compound	space group	case	method	remark	mean electron mass [electron masses]
InAl5PAs5	P3m1	-	r2SCAN+D3(BJ)	-	0.42
CsCaSbCl6	P312	-	r²SCAN	-	1.33
Cd2Mg4Se3Te3	P3m1	-	MS-B86bl	-	0.19
Li2CdGeSe2Te2	Fmm2	-	SG4	doubtful	0.24
K2BaCd2Se4	C2/m	-	MGGAC	-	0.31
Sn3HfO8	C222	keeping the Sn3GeO8 lattice	mBJ	-	0.43
Ca6W2N6O	R-3	at p = 3 GPa	PBEsol	-	1.39
ordered Mg0.5Zn0.25Hg0.25S0.25Se0.75	Pm	at p = 1 GPa	HSE06	-	0.15
TeAsI	C2/m	-	vdW-DF	-	0.33
ordered Mg0.5Cd0.25Zn0.25Te	Cm	-1.5% [001] uniaxial strain	HLE17	-	0.20
RbKMg2BiSb	Aem2	-	r²SCAN	-	0.13
Rb2GeBr2I2	I4/mmm	+2% equibiaxial strain in (001)	LAK	-	0.24
molybdenum(VI) fluoride	Im-3m	at p = 6 GPa	HSE06+D3	doubtful	4.46
C16H12O2	P2_1	-	r2SCAN+D3(BJ)	doubtful	4.51
C22H14N2	P2_1/c	-	optB86b-vdW	-	1.64
SnSi3O8	C2	-	r²SCAN	-	0.72
GeBiTe3	R-3	-	r2SCAN+D3(BJ)	-	0.12
In2Al4As5Sb	P3m1	-	SCAN+rVV10	-	0.07
ordered Rb0.5K0.5CO	Cmcm	+3% [010] uniaxial strain, lateral dimensions fixed	HSE06	-	0.63
Ga4Al3As7	R3	at p = 4 GPa	r²SCAN	-	0.34
C6H2B2Br2Se4	P-1	keeping the C6H2B2Cl2Se4 lattice	r2SCAN+D3(BJ)-ATM	-	1.43
ordered Mg0.5Zn0.5Na2SiSe4	Amm2	-	mBJ	-	0.36
ordered CsK0.5Rb0.5S3	Cm	-	LDA	-	0.68
In2Al4As3P3	P3m1	+1.5% biaxial strain in the (0001) plane, other dimensions held	PBEsol	doubtful	0.35
C14H14Cl2N2O4Pt	C2/c	-	r2SCAN+D3(BJ)	-	3.86
W2TiS5Te	Cm	-	HLE17	doubtful	2.47
C10H22	P-1	-	mBJ	doubtful	1.15
SiGe4	R-3m	at 4.5 GPa	PBEsol	doubtful: the gap is so narrow that the bands may be inverted	0.28
Rb2PbSe2O8	R-3m	-	revTPSS	-	0.60
C10H14O4Pt	P-1	-1% equibiaxial strain in (001)	r2SCAN+rVV10	-	2.38
Ba2Si3O8	P21	-0.75% biaxial strain in the (001) plane	TASK	-	0.51
TiSiO4	Cmmm	-	LDA (VWN)	-	0.82